{"compound": "Mg₅Al₃", "space_group": "#38", "system": "point defect Zn(Al) (site 2 of 3), 1 out of 24", "method": "r2SCAN", "remark": "doubtful: it includes the strain energy of another functional's geometry", "substitution energy [eV]": -0.05}
{"compound": "Ga2AsSb", "space_group": "Pmm2", "system": "Ge substituting for As (site 1 of 2), 1 in 6", "method": "MACE-MPA-0 (machine-learned potential)", "substitution energy [eV]": 0.72}